Calculations on CuMgO2 (Cmme) with r2SCAN+U yield a bulk modulus of 165 GPa.

With r2SCAN+U, we obtain for Ba2CrO4 (P2_1/c) a bulk modulus of 66 GPa.

With r2SCAN+rVV10, we obtain for Rb2HgAsBr6 (Fm-3m) a bulk modulus of 28 GPa.

Calculations on ordered Mg0.5Cd0.5Te0.75Se0.25 (C2) with r2SCAN+rVV10 yield a bulk modulus of 43 GPa.

With r2SCAN, we obtain for CsInS2 (C2/c) a bulk modulus of 25 GPa.

With r2SCAN+rVV10, we obtain for 1T-PtS2 (P-3m1) a bulk modulus of 50 GPa.

Calculations on ordered Ga0.125Al0.875N (Cm) with r2SCAN yield a bulk modulus of 209 GPa.

With r2SCAN, we obtain for Ir3Pr2Si5 (Ibam) a bulk modulus of 166 GPa.

With r2SCAN, we obtain for Ni3P3Zr2 (Pnma) a bulk modulus of 184 GPa.

Calculations on Y2Pd2Al (Immm) with r2SCAN yield a bulk modulus of 101 GPa.

With r2SCAN, we obtain for AgRhS2 (P2_1/m) a bulk modulus of 98 GPa.

With r2SCAN+U, we obtain for BaCu2O2 (I4_1/amd) a bulk modulus of 76 GPa.

With r2SCAN, we obtain for C2In3La9 (P4/mmm) a bulk modulus of 47 GPa.

Calculations on NSc2Zn (P6_3/mmc) with r2SCAN yield a bulk modulus of 105 GPa.

Calculations on CoLaSi3 (I4mm) with r2SCAN yield a bulk modulus of 120 GPa.

With r2SCAN, we obtain for AcN (P63mc) a bulk modulus of 80 GPa.

With r2SCAN, we obtain for NiRhTeO6 (P42nm) a bulk modulus of 217 GPa.

Calculations on N3Ti4Zn (Cmcm) with r2SCAN yield a bulk modulus of 207 GPa.

With r2SCAN+rVV10, we obtain for LiSn4Te7 (P-3m1) a bulk modulus of 32 GPa.

Calculations on ordered Mg0.75Cd0.25Se (P-43m) with r2SCAN+rVV10 yield a bulk modulus of 51 GPa.

With r2SCAN+rVV10, we obtain for Au5Ba (P6/mmm) a bulk modulus of 101 GPa.

Calculations on Cu2Mn3S8Ti (R-3m) with r2SCAN yield a bulk modulus of 88 GPa.

Calculations on Mo2Nb2Ta (I4/mmm) with r2SCAN yield a bulk modulus of 217 GPa.

With r2SCAN+rVV10, we obtain for In2STe2 (Cc) a bulk modulus of 23 GPa.

Calculations on I7Nb3Te (R3m) with r2SCAN+rVV10 yield a bulk modulus of 28 GPa.

Calculations on Cu6CrO8Cl (Fm-3m) with r2SCAN+U yield a bulk modulus of 169 GPa.

Calculations on Ta2BN (Cmcm) with r2SCAN yield a bulk modulus of 327 GPa.

With r2SCAN, we obtain for Nb2Sb4O11 (P-1) a bulk modulus of 47 GPa.

Calculations on InIrSc2 (P4/mmm) with r2SCAN yield a bulk modulus of 100 GPa.

Calculations on BiClF2 (P2_1/m) with r2SCAN+rVV10 yield a bulk modulus of 56 GPa.

With r2SCAN, we obtain for LiO4Sc3 (I4/mmm) a bulk modulus of 178 GPa.

With r2SCAN, we obtain for CdSiAsP (Cc) a bulk modulus of 75 GPa.